Calculated properties

interstitial H at the Pd(001)/GaN(0001) interface, 1.42×10¹⁴ cm⁻² | hybrid DFT (HSE06) (remark: a coarse k-mesh; a lone dopant may differ; an idealized interface; the same calculation in r2SCAN failed its lab check on Si and Ge) | change in n-type Schottky barrier height (doped − undoped) -0.03 eV
Er$_3$Si$_5$(11$\bar{2}$1)/Si(001) interface with C substituted for Si, 1.69×10¹⁴ cm⁻² | hybrid DFT (HSE06) (remark: another sort of site lies lower; a nearly equal site gives another shift; a coarse k-mesh; an idealized interface; the same calculation in r2SCAN failed its lab check) | change in n-type Schottky barrier height (doped − undoped) -0.13 eV